Computed values

Crystal, Symmetry, Case, Theory, Remark, Result
Pb2TiSnO6, P4mm, "-3.6% uniaxial strain along [001], other dimensions held", MACE-MPA-0 (machine-learned potential), -, strain energy E_s 5.758 meV per atom; axial stress under uniaxial loading (tensile positive) -4.310 GPa
orthorhombic Si1 Ti1, "Cmmm, No. 65", "+2.4% biaxial strain in (100), no Poisson relaxation", PET-OMAD-S (machine-learned potential), without LO-TO splitting, maximum zone-center phonon frequency (no LO-TO splitting) 331 cm-1
tetragonal Eu1 Se2 Sr1, "P4/mmm, No. 123", -, SevenNet-0 (machine-learned potential), without LO-TO splitting, maximum zone-center phonon frequency (no LO-TO splitting) 132 cm-1
cubic Ag1 Al1 Ge1, "F-43m, No. 216", -, LDA, -, formation energy 0.1 eV/atom
monoclinic Ge2 Mg1 N4 Sn1, "Cm, No. 8", -, GGA-PBEsol, -, formation energy -0.2 eV/atom
orthorhombic Li1 O2 Sb1, "Pmma, No. 51", under biaxial strain of +2% in the (001) plane, HSE06@PBE, -, computed band gap 2.5 eV
manganite (HMnO2), -, at 4 GPa, GGA-PBEsol, -, effective mass of electrons 1.53 m₀
diopside (CaMgSi2O6), C2/c, +2% biaxial strain in the (001) plane, GGA-PBEsol, -, computed band gap 5.1 eV